formula & space group & theory & result \\
\hline
V4W5Mo2 & C2/m & r²SCAN & shear modulus G 100 GPa; tensile modulus 268 GPa; Poisson's coefficient ν 0.33; density 13.3 g/cm³; bulk modulus −V(∂P/∂V) 267 GPa; universal elastic anisotropy index 0.32 \\
MgPtZn & Cmcm & r²SCAN & ħω_p (intraband, unscreened) 6.93 eV; lowest unscreened intraband plasma energy over electric-field directions 5.46 eV; lowest-energy plasmon 12.06 eV; −Re(ε)/Im(ε) at a wavelength of 633 nm 1.3; solar absorptivity of the opaque material 27 %; VLT (10 nm film) 39 % \\
cubic Sr$_{7}$CaTi$_{8}$O$_{24}$ & Pm$\bar{3}$m, No. 221 & r²SCAN & avg. Bader vol. (Sr) 15.5 Å^3; avg. Bader vol. (Ca) 12.4 Å^3; avg. Bader vol. (Ti) 6.6 Å^3; avg. Bader vol. (O) 12.5 Å^3 \\
monoclinic Ba$_{4}$Ir$_{3}$O$_{10}$ & P2$_{1}$/c, No. 14 & HSE06 & theoretical bandgap energy 0.68 eV \\
K2Ti4O9 & C2/m & r2SCAN + spin-orbit coupling & VB spin splitting 0.00 meV; valence-band spin-splitting constant 0.00 eV Å; magnitude of the conduction-band spin splitting 0.00 meV; conduction-band spin-splitting coefficient α 0.00 eV Å \\
MoCo3Al2 & P4/mmm & r²SCAN & EFG V$_{zz}$ (Mo) 2.97 ×10²¹ V/m²; EFG asymmetry (Mo) 0.00; Mo quadrupolar coupling magnitude 1.58 MHz; highest-frequency Mo NQR line 0.474 MHz; EFG V$_{zz}$ (Al) -0.11 ×10²¹ V/m²; EFG asymmetry (Al) 0.00 \\
monoclinic La$_{6}$BiSb$_{3}$As$_{2}$ & C2/m, No. 12 & r2SCAN+rVV10 & density of states at the Fermi level 0.068 per eV per atom \\
orthorhombic CsAu$_{2}$AsSe$_{4}$ & I222, No. 23 & r2SCAN+rVV10 & As quadrupolar coupling magnitude 6.95 MHz; highest-frequency As NQR line 3.56 MHz; EFG V$_{zz}$ (Se) 45.8 ×10²¹ V/m²; EFG asymmetry (Se) 0.83 \\